| formula | case | method | remark | log10 uptake-rate ratio, Mo(110) over Si₃N₄, at 550 °C (lower bound) | upper bound for the uptake rate on Mo(110) relative to that on Si₃N₄, as log10, at 550 °C |
|---|---|---|---|---|---|
| bare Mo(110) vs. amorphous Si₃N₄, NH₂ and NH densities 4.3 and 4.3 nm⁻² | initial uptake of MoCl5 after the inhibitor p-toluidine (100 Pa; a layer with a one-molecule gap in each cell wherever it stays), precursor partial pressure 10 Pa | transition-state theory on rev-vdW-DF2//r2SCAN+rVV10 (no better than guessing on published processes) | this method missed its lab check on sticking probabilities; first steps on ideal surfaces, not a film's selectivity; one patch of a glass that a learned potential made; the limits are for a further step that takes 1 s or no time; the slab has a lower form; this approach missed its lab check on selectivity; uptake on Mo(110) may be too high; uptake on Si3N4 may be too high | 0.4 | 1.4 |